CH₃CCH₃* → CH₃CCH₂* + H* on the Al-terminated NiAl(100) surface was studied in RPBE//rev-vdW-DF2, where its activation barrier from the adsorbed reactant equals 1.07 eV.